Simulation summary

PBE gives Ca$_{2}$La$_{3}$Al$_{2}$Si$_{8}$ (Immm) an E$_{f}$ of -0.5 eV per atom.
r2SCAN gives Li$_{2}$TiTeO$_{6}$ (Pnn2) a net magnetization of 0.0 μB/atom.
spin-polarised PBE gives the Fe Σ5(210) GB with both P and Y a grain boundary energy (GBE) of -1.03 J/m^2, a GB segregation energy of -1.51 eV per solute, a segregation energy for the most loosely bound solute of -1.00 eV and a grain boundary excess length of 2.06 Å.
r2SCAN predicts that NaTaO$_{3}$ (R3c) has a ρ$_{calc}$ of 7.08 g cm⁻³, a decomposition energy ΔE$_{d}$ (compound minus competing phases) of -52 meV per atom and a crystal binding energy relative to isolated atoms of 6.39 eV per atom. Measurements on NaTaO3 (Pnma) find a density of 7.127 g/cm³ (single crystal).
r2SCAN gives K$_{2}$NaTlV$_{2}$O$_{6}$F$_{2}$ (P$\bar{3}$m1) a net magnetization of 0.0 μB/atom.
PBEsol gives HfIr3B4 (P63/m) an E$_{f}$ of -0.6 eV per atom.
r2SCAN predicts that KAg$_{2}$Cu$_{3}$S$_{3}$ (Cmcm) has a ρ$_{calc}$ of 5.13 g cm⁻³, a decomposition energy ΔE$_{d}$ (compound minus competing phases) of 46 meV per atom and a crystal binding energy relative to isolated atoms of 3.42 eV per atom.
PBE gives the (112) surface plane of Pt$_{2}$B$_{2}$N (I4/mmm) a specific surface energy of 0.9 J/m^2.
r2SCAN+rVV10 predicts that the (0001) surface of GaGeTe (R-3m) has an ionization potential of 5.2 eV.
r2SCAN gives CaMgSi$_{2}$O$_{6}$ (P$\bar{1}$) a ρ$_{calc}$ of 2.98 g cm⁻³ and a crystal binding energy relative to isolated atoms of 6.18 eV per atom. Experimentally, CaMgSi2O6 (diopside, C2/c) has a density of 3.275 g/cm³ (single crystal, at 1 atm).
r2SCAN gives BaOs2Al9 (P6/mmm) a ρ$_{calc}$ of 5.36 g cm⁻³, a decomposition energy ΔE$_{d}$ (compound minus competing phases) of 40 meV per atom, a crystal binding energy relative to isolated atoms of 4.62 eV per atom and a total DOS at the Fermi energy of 0.38 per eV per atom.
r2SCAN predicts that Mg$_{7}$O$_{6}$(OH)$_{2}$ (P$\bar{3}$m1) has a net magnetization of 0.0 μB/atom.
PBE-D4 gives Be ZIF with Br at position 2 and Cl at 4 and 5 an index of refraction (n) of 1.574, a DC dielectric constant of 2.74 and a largest pore cavity diameter d$_{LCD}$ of 8.51 Å.
r2SCAN+rVV10 predicts that VRh (Cmmm) has a ρ$_{calc}$ of 9.60 g cm⁻³, a decomposition energy ΔE$_{d}$ (compound minus competing phases) of -43 meV per atom, a crystal binding energy relative to isolated atoms of 5.82 eV per atom and a total DOS at the Fermi energy of 0.46 per eV per atom.
r2SCAN predicts that the (201) surface plane of Pr$_{2}$MgNi$_{2}$ (P4/mbm) (non-spin-polarized) has a specific surface energy of 1.0 J/m^2.
r2SCAN+rVV10 predicts that Be$_{3}$ZnPo$_{2}$Te$_{2}$ (Pm) has a mean atomic volume of 25 Å³/atom.
The DFT code (rVV10) predicts that a ZIF with magnesium centers, hydrogen at ring sites 4 and 5, and chlorine at site 2 has an index of refraction (n) of 1.315, a DC dielectric constant of 2.01 and a mass density (ρ) of 0.857 g cm⁻³.
r2SCAN gives ZnThN$_{2}$ (P3m1) a ρ$_{calc}$ of 8.67 g cm⁻³, a decomposition energy ΔE$_{d}$ (compound minus competing phases) of 104 meV per atom and a crystal binding energy relative to isolated atoms of 5.27 eV per atom.
r2SCAN+rVV10 predicts that Ba$_{5}$Al$_{4}$Si$_{4}$H$_{6}$ (R3m) has a net magnetization of 0.0 μB/atom.
r2SCAN+rVV10 gives Sr$_{2}$SiSe$_{4}$ (P2$_{1}$) (remark: without LO-TO splitting) a highest optical phonon frequency at Γ of 440 1/cm.
r2SCAN predicts that the (110) surface of LuMgHfN3 (Imm2) has a specific surface energy of 3.1 J/m^2.
r2SCAN+rVV10 gives Zr$_{3}$SnB (Pm$\bar{3}$m) an E$_{f}$ of -0.6 eV per atom.
r2SCAN predicts that AuAs$_{4}$ (P2$_{1}$/c) has an E$_{f}$ of 0.0 eV per atom.
r2SCAN gives LaPa$_{3}$As (I4/mmm) a ρ$_{calc}$ of 11.81 g cm⁻³, a decomposition energy ΔE$_{d}$ (compound minus competing phases) of 202 meV per atom, a crystal binding energy relative to isolated atoms of 5.72 eV per atom and a total DOS at the Fermi energy of 1.68 per eV per atom.